Computed values

Formula & Case & Theory & Remark & +3/+2 trap level above the GaN valence band edge [eV] & +2/+1 trap level above the GaN valence band edge [eV] & +1/-1 trap level above the GaN valence band edge [eV] \\
\hline
O vacancy with added N near the HfO$_{2}$/GaN(0001) interface & 0.8 Å into amorphous HfO$_{2}$ from interface 1 (Ga face, (0001), of GaN) & TASK & one site in one model; includes a wider rearrangement of the stack; the same calculation in HSE06 missed its lab check & 0.44 & 0.35 & 0.70 \\